Simulation summary

crystal, space group, system, functional, remark, highest Γ-point phonon frequency [1/cm]
monoclinic O4ScY, Cm, -, DFT (r2SCAN), without LO-TO splitting, 921
trigonal Bi2ClH2I3, P3m1, -, PET-OMat-S+D3(BJ) (machine-learned potential), without LO-TO splitting, 745
monoclinic CCa2Ge2Os2, C2/m, under +3.6% shear between [010] and [001], hybrid DFT (HSE06), without LO-TO splitting, 933
Al5Sn, Cmmm, -, DFT (r2SCAN), without LO-TO splitting, 307
trigonal CMoN5Ta5, P3m1, -, SevenNet-0 (machine-learned potential), without LO-TO splitting, 676
WPd3Cu2, P4/mmm, -, EAM (force field), doubtful: it relaxed to a cell whose proportions differ from the given one's by over 8%; without LO-TO splitting, 223
tetragonal KLiO, I4/mmm, -, hybrid DFT (HSE06), without LO-TO splitting, 795
cubic LiNaTe, F-43m, -, DFT (PBEsol), without LO-TO splitting, 222
PdTe2, P-3m1, -1% uniaxial strain along [11-20], SevenNet-l3i5 (machine-learned potential), without LO-TO splitting, 157
orthorhombic BaCuLaSe3, Cmcm, cell parameters taken from BaYCuSe3, PBEsol0, without LO-TO splitting, 233
MnCo2Pb3, Cmmm, on the lattice of MnCo2Sn3, SevenNet-l3i5 (machine-learned potential), without LO-TO splitting, 210
rhombohedral Cd2Ga2O5, R3m, -, DFT (r2SCAN), without LO-TO splitting, 595
rhombohedral Ag2Cl6PbSr, R-3, uniaxially strained by -1.5% along [1-100], DFT (PBEsol), without LO-TO splitting, 228
NbCu4, I4/m, -, DFT (PBEsol), without LO-TO splitting, 249
Pb2ZnSnSe4, R-3m, -, PET-OMat-S (machine-learned potential), without LO-TO splitting, 157
rhombohedral AsPZr2, R3m, -, MACE-MPA-0 (machine-learned potential), without LO-TO splitting, 314